formula & symmetry & system & functional & remark & result \\
\hline
orthorhombic O$_{6}$WY$_{2}$ & P2$_{1}$2$_{1}$2$_{1}$, #19 & Y-site Zr, 4a position with (x, y, z) = (0.02, 0.1, 0.47) & r²SCAN with HSE06 band edges & further charges may be stable & 0–0 transition energy for hole capture starting from charge state 0 3.84 eV; lattice relaxation energy for hole capture by the 0 charge state 0.96 eV; mean phonon energy of the q → q + 1 hole-capture transition with q = 0 77 meV; lower bound on the HR factor for hole capture at charge 0 12.4; classical barrier ΔE$_{b}$ for non-radiative hole capture in the 0 charge state 2.17 eV; PL band maximum ħω_max for radiative capture of a VBM hole in charge state 0 2.88 eV \\
triclinic P$_{4}$Ru & - & P-site N, crystallographic site 2i, (x, y, z) = (0.27, 0.43, 0.45) & r²SCAN with HSE06 band edges & further charges may be stable & 0–0 transition energy for hole capture starting from charge state -1 1.60 eV; lattice relaxation energy for hole capture by the -1 charge state 0.16 eV; mean phonon energy of the q → q + 1 hole-capture transition with q = -1 36 meV; lower bound on the HR factor for hole capture at charge -1 4.5; classical barrier ΔE$_{b}$ for non-radiative hole capture in the -1 charge state 3.11 eV; PL band maximum ħω_max for radiative capture of a VBM hole in charge state -1 1.43 eV \\